DFT results

According to PET-OMat-S (machine-learned potential), the (11-20) surface plane of millerite (NiS) [R3m] (18.8 Å film) has a surface energy of 0.48 J/m².

According to r2SCAN-L, SmRhO3 [Pnma] has a magnetic moment of 1.00 μB per atom.